Q: What does r²SCAN give for substitutional Mg (Mg_Si) in Si (net spin 3 μB at charge +1 and 2 μB at charge 0) (remark: the spin is unsure; one charge would lose its carrier to a band; such values missed their lab check)?
A: The energy released on relaxing charge state +1 from the equilibrium geometry of charge state 0 to its own is 0.04 eV, the S (q = +1, from the q = 0 geometry) is 1.3, the 1D effective phonon energy ħΩ, charge +1, +1/0 CCD is 32 meV, the energy released on relaxing charge state 0 from the equilibrium geometry of charge state +1 to its own is 0.04 eV, the S (q = 0, from the q = +1 geometry) is 1.4 and the 1D effective phonon energy ħΩ, charge 0, +1/0 CCD is 32 meV.

Task: estimate the HISS result for a vacancy–Sn defect pair (V_O–Sn_Hf) in baddeleyite-type HfO2 (on the O site with 3 Hf neighbours at a mean 2.08 Å, net spin 1 μB at charge -1 and 0 μB at charge -2) (remark: such values missed their lab check).
Answer: energy released on relaxing charge state -1 from the equilibrium geometry of charge state -2 to its own 0.82 eV, S (q = -1, from the q = -2 geometry) 21, 1D effective phonon energy ħΩ, charge -1, -1/-2 CCD 32 meV, energy released on relaxing charge state -2 from the equilibrium geometry of charge state -1 to its own 0.78 eV, S (q = -2, from the q = -1 geometry) 20 and 1D effective phonon energy ħΩ, charge -2, -1/-2 CCD 30 meV